Calculated properties

Ru(acac)2(CO)2 adsorbed on Ru(0001) precovered with 5.7 NH per nm², 1.59 nm² cell, acac: acetylacetonate by rev-vdW-DF2 (remark: this method missed its lab check on clean surfaces) → energy of adsorption (negative = exothermic) -2.19 eV, ΔΔE_ads vs. clean surface (positive = weaker binding) 0.69 eV
Hf(NMe2)4 adsorbed on bare monoclinic HfO2(-111), molecular adsorption, coverage 0.76 nm⁻² by RPA@PBEsol//r²SCAN+rVV10 (remark: not checked against measurements) → adsorption energy, defined as E(adsorbate/surface) − E(surface) − E(free adsorbate) -3.56 eV
Zr(NMe2)4 adsorbed on bare Rh(111), coverage 1.01 per nm², intact by rev-vdW-DF2 (remark: the same calculation in r2SCAN+rVV10 missed its lab check) → adsorption energy, defined as E(adsorbate/surface) − E(surface) − E(free adsorbate) -3.48 eV
acetylacetone (enol) adsorbed on Co(0001), with a full layer of H in fcc hollows, molecular adsorption, coverage 1.19 nm⁻² by vdW-DF2 (remark: not checked against measurements) → adsorption energy, defined as E(adsorbate/surface) − E(surface) − E(free adsorbate) -0.53 eV
CF<sub>2</sub>CCHCCF(ads) on Al-terminated CuAl<sub>2</sub>(001), θ phase by RPBE//rev-vdW-DF2 (remark: the same calculation in rev-vdW-DF2 missed its lab check) → energy of adsorption (negative = exothermic) -3.32 eV, formation energy E<sub>f</sub> with respect to gaseous HF, CH<sub>4</sub> and H<sub>2</sub> 9.92 eV
trisilylamine adsorbed on amorphous Al2O3 with 7.2 F per nm², molecular adsorption, coverage 0.90 nm⁻² by r²SCAN+rVV10 (remark: not checked against measurements; one small patch, and a learned potential made the glass; the surface is metastable, as it has a lower form) → adsorption energy, defined as E(adsorbate/surface) − E(surface) − E(free adsorbate) -1.23 eV
WCl<sub>4</sub>_ads on tungsten (110) by RPBE//rev-vdW-DF2 (remark: the same calculation in rev-vdW-DF2 missed its lab check) → energy of adsorption (negative = exothermic) -3.36 eV, formation energy (reference species: W(s), HCl(g), H<sub>2</sub>(g)) -3.40 eV
atomic F adsorbed on Ge(100)-(2×1), with one SH and one H on each dimer, and every SH on the same side of the row, coverage 0.78 per nm² by rev-vdW-DF2//r²SCAN+rVV10 (remark: not checked against measurements; a bond of the surface opens) → adsorption energy, defined as E(adsorbate/surface) − E(surface) − E(free adsorbate) -3.61 eV, adsorption energy E<sub>ads</sub>, with ½ E(F<sub>2</sub>) as the adsorbate reference -2.43 eV
IrF<sub>6</sub> adsorbed on Ir(111) with an F precoverage of 9.7 nm⁻², 1.03 nm² of surface per periodic cell by r²SCAN+rVV10//rev-vdW-DF2 (remark: the same calculation in rev-vdW-DF2 missed its lab check on clean surfaces) → energy of adsorption (negative = exothermic) -2.89 eV, ΔΔE_ads vs. clean surface (positive = weaker binding) 0.02 eV
SiH3(NMe2) adsorbed on bare amorphous InGaZnO4, molecular adsorption, coverage 0.86 nm⁻² by r²SCAN+rVV10 (remark: not checked against measurements; one small patch, and a learned potential made the glass; at best metastable, as a reacted form is lower in r2SCAN+rVV10) → adsorption energy, defined as E(adsorbate/surface) − E(surface) − E(free adsorbate) -2.23 eV
HexSH adsorbed on bare Cu2O(111), coverage 0.81 per nm², intact by RPBE-D3//r²SCAN+rVV10 (remark: not checked against measurements) → adsorption energy, defined as E(adsorbate/surface) − E(surface) − E(free adsorbate) -2.19 eV
NH<sub>3</sub>/Si(100)-p(2×2), clean surface with buckled dimers, molecular adsorption, coverage 0.85 nm⁻² by HSE06-D3//r²SCAN+rVV10 (remark: the same calculation in r2SCAN+rVV10 missed its lab check) → adsorption energy, defined as E(adsorbate/surface) − E(surface) − E(free adsorbate) -1.64 eV
C<sub>6</sub>H<sub>6</sub>-precovered Mo(110) (1.7 C<sub>6</sub>H<sub>6</sub> per nm²) with adsorbed Mo(C<sub>6</sub>H<sub>6</sub>)<sub>2</sub>, 1.75 nm² of surface per periodic cell by r²SCAN+rVV10//rev-vdW-DF2 (remark: the same calculation in rev-vdW-DF2 missed its lab check on clean surfaces) → energy of adsorption (negative = exothermic) -1.77 eV, ΔΔE_ads vs. clean surface (positive = weaker binding) 0.50 eV
MeCpH adsorbed on α-cristobalite SiO2(101) with 4.9 single silanols per nm², molecular adsorption, coverage 0.61 nm⁻² by rev-vdW-DF2//r²SCAN+rVV10 (remark: the same calculation in r2SCAN+rVV10 missed its lab check) → adsorption energy, defined as E(adsorbate/surface) − E(surface) − E(free adsorbate) -0.59 eV
CO adsorbed on hydroxylated bixbyite Y2O3(111), with 3.1 bridging OH per nm², coverage 0.52 per nm², intact by r²SCAN+rVV10 (remark: not checked against measurements) → adsorption energy, defined as E(adsorbate/surface) − E(surface) − E(free adsorbate) -0.43 eV
adsorbed CH<sub>3</sub>NCH<sub>2</sub> on the Ru/Si-terminated (110) surface of CsCl-type RuSi by optB88-vdW//rev-vdW-DF2 (remark: the same calculation in rev-vdW-DF2 missed its lab check) → energy of adsorption (negative = exothermic) -1.24 eV, formation energy E<sub>f</sub> with respect to gaseous CH<sub>4</sub>, NH<sub>3</sub> and H<sub>2</sub> 1.81 eV
AlMe3 adsorbed on bare bixbyite In2O3(111), molecular adsorption, coverage 0.56 nm⁻² by ωB97M-V//r²SCAN+rVV10 (remark: not checked against measurements; counts from the monomer, though the vapour can be largely dimers; at best metastable, as a reacted form is lower in r2SCAN+rVV10) → adsorption energy, defined as E(adsorbate/surface) − E(surface) − E(free adsorbate) -2.50 eV
cyclo[CH2CH2CH2CH2CHCH] adsorbed on Al-terminated RuAl(100) by rev-vdW-DF2 (remark: this method missed its lab check) → energy of adsorption (negative = exothermic) -0.84 eV, E<sub>f</sub> (vs. CH<sub>4</sub>(g), H<sub>2</sub>(g)) 4.38 eV
NO adsorbed on Si-terminated C49-TiSi2(021) (axes a < c < b) by rev-vdW-DF2 (remark: this method missed its lab check; the surface itself rearranges) → energy of adsorption (negative = exothermic) -2.73 eV, formation energy E<sub>f</sub> with respect to gaseous NH<sub>3</sub>, H<sub>2</sub>O and H<sub>2</sub> 1.49 eV
HBr on a β-Si<sub>3</sub>N<sub>4</sub>(0001) substrate with NH<sub>2</sub> and NH areal densities of 6.0 and 6.0 nm⁻², respectively, molecular adsorption, coverage 0.67 nm⁻² by CCSD(T)-corrected RPA+rSE//r²SCAN+rVV10 (remark: not checked against measurements; at best metastable, as a reacted form is lower in r2SCAN+rVV10) → adsorption energy, defined as E(adsorbate/surface) − E(surface) − E(free adsorbate) -0.17 eV
OH on an initially clean (010) face of NiSi, orthorhombic Pnma cell, shortest axis b, molecular adsorption, coverage 0.89 nm⁻² by r²SCAN+rVV10 (remark: not checked against measurements; the thin slab distorts; the surface is metastable, as it has a lower form) → adsorption energy, defined as E(adsorbate/surface) − E(surface) − E(free adsorbate) -4.43 eV
Si-terminated MoSi<sub>2</sub>(10-11) slab (hexagonal bulk structure) with C<sub>2</sub>H<sub>2</sub> adsorbed by r²SCAN+rVV10//rev-vdW-DF2 (remark: the same calculation in rev-vdW-DF2 missed its lab check) → energy of adsorption (negative = exothermic) -2.99 eV, E<sub>f</sub> (vs. CH<sub>4</sub>(g), H<sub>2</sub>(g)) 1.92 eV
SiH3(NMe2) adsorbed on bare θ-TaN(0001), ending in Ta, coverage 1.12 per nm², intact by r²SCAN+rVV10 (remark: this method missed its lab check; the surface is metastable, as it has a lower form; at best metastable, as a reacted form is lower in r2SCAN+rVV10) → adsorption energy, defined as E(adsorbate/surface) − E(surface) − E(free adsorbate) -3.96 eV
acetylacetone (enol) adsorbed on TiN(111), with a full layer of O in the places of the next N, and H on one O in three, molecular adsorption, coverage 1.08 nm⁻² by r²SCAN+rVV10 (remark: not checked against measurements; an idealized termination) → adsorption energy, defined as E(adsorbate/surface) − E(surface) − E(free adsorbate) -1.06 eV